Crystal	Case	Theory	Remark	Initial-state oxygen 1s core-electron binding energy minus its mean value in the film without defects [eV]	Defect-induced initial-state shift in the O 1s binding energy of the same atom [eV]
amorphous InGaZnO4 with a low mass density of 5.24 g cm⁻³	O atom (bonded to 1 In and 2 Ga; 2.88 Å from the defect) at an O vacancy holding one H (charge +1; as H on metal; the missing O was bonded to 1 In, 1 Ga and 1 Zn; nearest metals In at 2.1 Å, Zn at 2.4 Å, Ga at 3.3 Å, In at 3.5 Å and Zn at 3.7 Å)	DFT-r2SCAN	not checked against measurements; a learned potential made the glass; includes a lasting rearrangement of the glass; without the cell's charged background, about 0.2 eV higher per unit of positive charge; with the core hole its sign may differ	0.44	0.27